DFT results

Calculations on a (100) slab of NbFr2SeBr5 [I4mm] (t_film = 11.3 Å) with r2SCAN yield an electron affinity (EA) of 4.71 eV.
Calculations on a (10-11) slab of ZnGeO3 ilmenite (t_film = 4.1 Å) with LDA (remark: doubtful: it includes the strain energy of another functional's geometry) yield a surface energy γ of 1.19 J/m^2.